clean copper (111) versus OH-terminated amorphous Ta₂O₅ (4.7 OH/nm²), initial uptake of HfCl4 after the inhibitor bis(dimethylamino)dimethylsilane (100 Pa; a full layer wherever it stays), 10 Pa precursor partial pressure; transition-state theory on rev-vdW-DF2//r2SCAN+rVV10 (no better than guessing on published processes) (remark: this method missed its lab check on sticking probabilities; first steps on ideal surfaces, not a film's selectivity; one patch of a glass that a learned potential made; the limits are for a further step that takes 1 s or no time; the slab has a lower form; this approach missed its lab check on selectivity); lower limit of log10 of the uptake rate on Cu(111) over that on Ta2O5 (150 °C): 10.7; upper limit of log10 of the uptake rate on Cu(111) over that on Ta2O5 (150 °C): 19.5